- Y3ScO6 (21-34) surface (R-3): HSE06, as a correction to r²SCAN (remark: about 0.3 eV less on a face of like energy) ionisation energy calculated with HSE06 6.24 eV, electron affinity (EA) from the HSE06 hybrid functional 0.02 eV
- RuVO2F6 (001) surface (P1): HSE06, as a correction to r²SCAN+rVV10 ionisation energy calculated with HSE06 10.54 eV, hybrid-functional (HSE06) electron affinity at the most stable facet 8.13 eV
- Ra2CdO3 (100) surface (Cmc2_1): HSE06, as a correction to r²SCAN+rVV10 ionisation energy calculated with HSE06 3.26 eV, hybrid-functional (HSE06) electron affinity at the most stable facet 1.06 eV
- moissanite-6H (silicon carbide), (11-20) surface plane, atoms: as cut, against: water: HSE06, as a correction to r²SCAN+rVV10 ionisation energy calculated with HSE06 6.21 eV, electron affinity (EA) from the HSE06 hybrid functional 3.30 eV; vs expt.: SiC (6H, P63mc): electron affinity 3.8 eV; SiC (cubic, F-43m): ionisation energy 7 eV (photoemission threshold)
- NaInS2 (10-14) surface (R-3m), against: water: HSE06, as a correction to r²SCAN+rVV10 ionisation energy calculated with HSE06 6.03 eV, electron affinity (EA) from the HSE06 hybrid functional 3.15 eV
- AcRhO3 (001) surface (Pnma): HSE06, as a correction to r²SCAN+rVV10 (remark: about 1.1 eV less on a face of like energy) ionisation energy calculated with HSE06 5.29 eV, hybrid-functional (HSE06) electron affinity at the most stable facet 3.37 eV
- KCuSe (11-24) surface (P6_3/mmc): HSE06, as a correction to r²SCAN+rVV10 (remark: about 0.4 eV less on a face of like energy) ionisation energy calculated with HSE06 3.57 eV, hybrid-functional (HSE06) electron affinity at the most stable facet 2.15 eV
- CsMgAs (P4/nmm), (001) surface: HSE06, as a correction to r²SCAN+rVV10 ionisation energy calculated with HSE06 1.68 eV, hybrid-functional (HSE06) electron affinity at the most stable facet -0.06 eV
- Cd5(SH)S4Br (010) surface (Pmn2_1): HSE06, as a correction to r²SCAN+rVV10 ionisation energy calculated with HSE06 8.07 eV, hybrid-functional (HSE06) electron affinity at the most stable facet 5.71 eV
- Cs4AuI3 (110) surface (P4/mmm), against: Si: HSE06, as a correction to r²SCAN+rVV10 ionisation energy calculated with HSE06 4.87 eV, electron affinity (EA) from the HSE06 hybrid functional 1.60 eV
- ZnMnF6 (01-12) surface (R-3): HSE06, as a correction to r²SCAN+rVV10 ionisation energy calculated with HSE06 11.45 eV, hybrid-functional (HSE06) electron affinity at the most stable facet 6.55 eV
- InVI3 (010) surface (Cmcm), against: Si: HSE06, as a correction to r²SCAN+rVV10 ionisation energy calculated with HSE06 5.14 eV, electron affinity (EA) from the HSE06 hybrid functional 2.53 eV
- KY2AgO4 (0001) surface (P-3m1), against: InP: HSE06, as a correction to r²SCAN (remark: about 3.5 eV more on a face of like energy) ionisation energy calculated with HSE06 1.61 eV, electron affinity (EA) from the HSE06 hybrid functional -2.68 eV
- cadmium hydroxyfluoride (Cd(OH)F) (P2_12_12_1), (010) surface plane, against: Si: HSE06, as a correction to r²SCAN (remark: edges about 1.0 eV higher on a face of like energy) ionisation energy calculated with HSE06 8.16 eV, electron affinity (EA) from the HSE06 hybrid functional 4.37 eV
- AgHfF7 (101) surface (P2_1): HSE06, as a correction to r²SCAN+rVV10 (remark: a learned potential puts a cut that couldn't be used 0.09 J/m² lower) ionisation energy calculated with HSE06 10.89 eV, hybrid-functional (HSE06) electron affinity at the most stable facet 8.15 eV
- Ca4Bi9CdSbO30 (P3), (0001) surface: HSE06, as a correction to r²SCAN+rVV10 ionisation energy calculated with HSE06 8.93 eV, hybrid-functional (HSE06) electron affinity at the most stable facet 6.54 eV
- InBrCl2 (001) surface (C2/m): HSE06, as a correction to r²SCAN+rVV10 ionisation energy calculated with HSE06 8.34 eV, hybrid-functional (HSE06) electron affinity at the most stable facet 4.14 eV
- Bi2Mo5O18 (201) surface (C2): HSE06, as a correction to r²SCAN+rVV10 ionisation energy calculated with HSE06 8.61 eV, hybrid-functional (HSE06) electron affinity at the most stable facet 5.25 eV
- TlCuZn10S12 (P3), (11-20) surface, against: water: HSE06, as a correction to r²SCAN ionisation energy calculated with HSE06 6.12 eV, electron affinity (EA) from the HSE06 hybrid functional 4.18 eV
- Cs2NaSb (0001) surface (P6_3/mmc): HSE06, as a correction to r²SCAN+rVV10 ionisation energy calculated with HSE06 1.92 eV, hybrid-functional (HSE06) electron affinity at the most stable facet 0.70 eV
- ReSbSiO8 (C2221), (010) surface: HSE06, as a correction to r²SCAN+rVV10 ionisation energy calculated with HSE06 9.20 eV, hybrid-functional (HSE06) electron affinity at the most stable facet 5.16 eV
- Mg3ZnTe4 (I-42m), (110) surface, against: water: HSE06, as a correction to r²SCAN+rVV10 ionisation energy calculated with HSE06 6.19 eV, electron affinity (EA) from the HSE06 hybrid functional 3.21 eV
- Ba3CaAs2F2 (P21), (10-1) surface: HSE06, as a correction to r²SCAN+rVV10 (remark: about 0.3 eV more on a face of like energy) ionisation energy calculated with HSE06 3.03 eV, hybrid-functional (HSE06) electron affinity at the most stable facet 0.86 eV
- tolbachite (CuCl2) (C2/m), (001) surface: HSE06, as a correction to r²SCAN+rVV10 ionisation energy calculated with HSE06 8.21 eV, hybrid-functional (HSE06) electron affinity at the most stable facet 5.35 eV
- CuNb2F14 (001) surface (C2): HSE06, as a correction to r²SCAN+rVV10 ionisation energy calculated with HSE06 11.56 eV, hybrid-functional (HSE06) electron affinity at the most stable facet 9.07 eV
- DyLuCu2O4 (10-14) surface (R-3m), against: GaAs: HSE06, as a correction to r²SCAN+rVV10 (remark: 4f levels left out) ionisation energy calculated with HSE06 5.36 eV, electron affinity (EA) from the HSE06 hybrid functional 1.40 eV
- BiCuO2 (001) surface (P2_1/m): HSE06, as a correction to r²SCAN+rVV10 ionisation energy calculated with HSE06 5.08 eV, electron affinity (EA) from the HSE06 hybrid functional 3.27 eV
- Nb(S2)(P2S6) (Cmce), (001) surface plane: HSE06, as a correction to r²SCAN+rVV10 ionisation energy calculated with HSE06 5.98 eV, electron affinity (EA) from the HSE06 hybrid functional 3.73 eV
- Cd2Si2SbAs3 (C2), (110) surface, against: TiO2: HSE06, as a correction to r²SCAN+rVV10 ionisation energy calculated with HSE06 5.14 eV, electron affinity (EA) from the HSE06 hybrid functional 4.01 eV
- Bi6CdO4(PO4)4 (P-1), (001) surface, against: InP: HSE06, as a correction to r²SCAN (remark: about 1.3 eV more on a face of like energy) ionisation energy calculated with HSE06 6.57 eV, electron affinity (EA) from the HSE06 hybrid functional 1.69 eV
- La2BiTaO7 (011) surface (Cmcm), atoms: as cut, against: InP: HSE06, as a correction to r²SCAN+rVV10 ionisation energy calculated with HSE06 7.06 eV, electron affinity (EA) from the HSE06 hybrid functional 3.53 eV
- CuMgF6 (101) surface (P-1): HSE06, as a correction to r²SCAN+rVV10 ionisation energy calculated with HSE06 11.08 eV, hybrid-functional (HSE06) electron affinity at the most stable facet 9.32 eV